Calculations on ZnGa2SiN4 in I-42m with G0W0+BSE yield a refractive index at 589 nm with excitons of 2.248.
Calculations on Mg2PdO4 in Cmmm with LDA (remark: without LO-TO splitting) yield a highest zone-center phonon of 615 cm-1.
With r2SCAN, we obtain for Na2LaBiSeS3 in Pm a mean distance from S to its 6 nearest neighbours of 2.932 Å and a mean distance from Se to its 6 nearest neighbours of 2.983 Å.
Calculations on ordered Sr0.5Ca0.5S3 in P-4 with HSE06 yield a volume of 21.5 Å³/atom.